Computed values

We ran PBEsol ΔSCF on r2SCAN+rVV10 geometries on a surface Ti atom (bonded to 5 N, and to Si of the adsorbate; 0.1 Å below the adsorbate-free surface's top heavy atom) beside reacted SiCl4 (split into Cl3Si (on Ti) and Cl (on Ti)) on bare, unpassivated (100) TiN (surface coverage 0.86 nm⁻²) (remark: its lab check passed, but had no case like this; other products may be lower) and found that its core-level Ti 2p3/2 binding-energy shift (relative to the substrate's own line) is -0.02 eV.